Computed values

| Crystal | Space group | Functional | Result |
|---|---|---|---|
| PtNi9V2 | P4/mmm, no. 123 | r2SCAN | V quadrupolar coupling magnitude 0.095 MHz; principal EFG component V_zz at the Pt site -3.77 ×10²¹ V/m²; asymmetry parameter η of the Pt EFG tensor 0.00 |
| TaIrMgO6 | P42nm, no. 102 | r2SCAN | Ir quadrupolar coupling magnitude 519 MHz; highest-frequency Ir NQR line 262 MHz; asymmetry parameter η of the Ta EFG tensor 0.40 |